| Compound | System | Theory | Remark | Result |
|---|---|---|---|---|
| unsupported (11$\bar{2}$0) nanosheet of 10 cation layers taken from the wurtzite polymorph of AlN (P6_3mc) | with 1 adsorbed H$_2$O per face in a 27 Å² surface unit cell | r²SCAN+rVV10 | not checked against measurements | mean Bader charge of the cations in cation layer 1, counted inward from the surface and averaged over the two faces 2.40 e; mean Bader charge of the cations in cation layer 2, counted inward from the surface and averaged over the two faces 2.42 e; mean Bader charge of the cations in cation layer 3, counted inward from the surface and averaged over the two faces 2.41 e; mean Bader charge of the cations in cation layer 4, counted inward from the surface and averaged over the two faces 2.42 e; mean Bader charge of the cations in cation layer 5, counted inward from the surface and averaged over the two faces 2.42 e |
| isolated slab with 5 metal-atom layers built from bulk P42/nmc HfO$_2$ in the (101) orientation | 3.6 × 3.6 × 5.2 Å cell setting, +1.5% equibiaxial strain, adsorbate-free | r²SCAN+rVV10 | not checked against measurements; it may have no barrier to the lower form; only metastable | mean Bader charge of the cations in cation layer 1, counted inward from the surface and averaged over the two faces 2.64 e; mean Bader charge of the cations in cation layer 2, counted inward from the surface and averaged over the two faces 2.67 e; mean Bader charge of the cations in cation layer 3, counted inward from the surface and averaged over the two faces 2.67 e |
| vacuum-separated ZrO$_2$ (001) slab containing 6 cation layers and constructed from the monoclinic structure (space group P21/c) | per face and per 27 Å² cell: 1 O exchanged, each for 2 F | r²SCAN+rVV10 | not checked against measurements | mean Bader charge of the cations in cation layer 1, counted inward from the surface and averaged over the two faces 2.70 e; mean Bader charge of the cations in cation layer 2, counted inward from the surface and averaged over the two faces 2.67 e; mean Bader charge of the cations in cation layer 3, counted inward from the surface and averaged over the two faces 2.67 e |
| a free-standing (110) film of 6 cation layers cut from tetragonal (P42/nmc) Hf0.5Zr0.5O2 | indexed on a 3.6 × 3.6 × 5.2 Å cell, Hf and Zr in alternate planes, at -3% biaxial strain, bare | r²SCAN+rVV10 | not checked against measurements; it may have no barrier to the lower form; only metastable | mean Bader charge of the cations in cation layer 1, counted inward from the surface and averaged over the two faces 2.59 e; mean Bader charge of the cations in cation layer 2, counted inward from the surface and averaged over the two faces 2.67 e; mean Bader charge of the cations in cation layer 3, counted inward from the surface and averaged over the two faces 2.67 e |
| a free-standing (001) film of 6 cation layers cut from brookite (Pbca) TiO2 | indexed on a 9.2 × 5.4 × 5.1 Å cell, with 3 H2O taken up on each face per 50 Å² cell | r²SCAN+rVV10 | not checked against measurements | mean Bader charge of the cations in cation layer 1, counted inward from the surface and averaged over the two faces 2.33 e; mean Bader charge of the cations in cation layer 2, counted inward from the surface and averaged over the two faces 2.35 e; mean Bader charge of the cations in cation layer 3, counted inward from the surface and averaged over the two faces 2.35 e |
| a free-standing (01-12) film of 7 cation layers cut from α (corundum, R-3c) Ga2O3 | indexed on a 5.0 × 5.0 × 13.4 Å cell, bare | r²SCAN+rVV10 | not checked against measurements | ⟨q$_{Bader}$⟩ of cations in cation layer 1 (numbered from the higher-E$_{vac}$ side) 1.86 e; ⟨q$_{Bader}$⟩ of cations in cation layer 2 (numbered from the higher-E$_{vac}$ side) 1.97 e; ⟨q$_{Bader}$⟩ of cations in cation layer 3 (numbered from the higher-E$_{vac}$ side) 1.97 e; ⟨q$_{Bader}$⟩ of cations in cation layer 4 (numbered from the higher-E$_{vac}$ side) 1.98 e; ⟨q$_{Bader}$⟩ of cations in cation layer 5 (numbered from the higher-E$_{vac}$ side) 1.98 e; ⟨q$_{Bader}$⟩ of cations in cation layer 6 (numbered from the higher-E$_{vac}$ side) 1.96 e |